| Crystal | Symmetry | Method | Result |
|---|---|---|---|
| Ba$_2$SbCl | R$\bar{3}$m | r2SCAN+rVV10 | ρ$_{calc}$ 4.60 g/cm3; energy relative to the most stable decomposition products 76 meV per atom; E$_{coh}$ per atom 4.07 eV per atom |
| Rb2LiGaBr6 | Fm-3m | r2SCAN+rVV10 | ρ$_{calc}$ 4.21 g/cm3; energy relative to the most stable decomposition products 61 meV per atom; E$_{coh}$ per atom 3.03 eV per atom |
| KCoMnF$_6$ | I$\bar{4}$m2 | r2SCAN+U | ρ$_{calc}$ 3.52 g/cm3 |
| Ca7Mn3F20 | P21/c | r2SCAN+U | ρ$_{calc}$ 3.49 g/cm3; energy relative to the most stable decomposition products 13 meV per atom |
| LuPaIr$_2$ | P2$_1$/c | r2SCAN meta-GGA | ρ$_{calc}$ 16.07 g/cm3; energy relative to the most stable decomposition products -16 meV per atom; E$_{coh}$ per atom 7.25 eV per atom; DOS(E$_F$) 0.77 per eV per atom |
| Ti2ReB6 | P-6m2 | DFT (PBE) | ρ$_{calc}$ 6.95 g/cm3; energy relative to the most stable decomposition products 236 meV per atom; E$_{coh}$ per atom 6.83 eV per atom; DOS(E$_F$) 0.21 per eV per atom |
| Rb17Gd5O16 | Cm | r2SCAN meta-GGA | ρ$_{calc}$ 4.43 g/cm3; energy relative to the most stable decomposition products 7 meV per atom; E$_{coh}$ per atom 4.06 eV per atom |
| FeMoO3 | R3c | r2SCAN+U | ρ$_{calc}$ 5.96 g/cm3; energy relative to the most stable decomposition products 26 meV per atom |